MACE-MPA-0 (machine-learned potential) run on ScBi3O4Se2 (Amm2, No. 38) (remark: doubtful: the cell and its end members may not have kept one structure) finished: energy of mixing from Bi2O2Se and Sc2O2Se in the I4/mmm structure = 35.13 meV/atom
MACE-MPA-0 (machine-learned potential) run on ScBiO2Se (Cmcm, No. 63) (remark: doubtful: the cell and its end members may not have kept one structure) finished: energy of mixing from Bi2O2Se and Sc2O2Se in the I4/mmm structure = 35.81 meV/atom
DFT-PBEsol run on Sc3BiO4Se2 (Amm2, No. 38) (remark: doubtful: the cell and its end members may not have kept one structure) finished: energy of mixing from Bi2O2Se and Sc2O2Se in the I4/mmm structure = 33.57 meV/atom